[WC] FeCo3Pt2 (#10): average DOS within approximately ±0.2 eV of the Fermi level = 1.115 states/eV per atom, spin polarization around the Fermi energy = -54.91 %, max. atomic spin moment m_s = 2.743 μB
[PBEsol] LiAgPbF6 (#149): bulk elastic modulus = 33 GPa
[SevenNet-0+D3(BJ) (machine-learned potential)] ZnTiO3 (#36), under uniaxial strain of +1.5% in the [010] direction: strain energy per atom = 0.911 meV per atom, σ (uniaxial, tension positive) = 1.798 GPa
[MACE-MPA-0 (machine-learned potential)] NbPd6Ga (#123) (remark: without LO-TO splitting): highest optical phonon frequency at Γ = 207 cm-1